{"formula": "trigonal Rb3Sb2Br9", "sg": "P-3m1", "measured": "optical gap = 2.48 eV", "xc": "HSE06, corrected for spin-orbit coupling", "calculated Eg [eV]": 2.30}
{"formula": "orthorhombic perovskite NaMnF3", "xc": "BLYP", "calculated Eg [eV]": 2.25}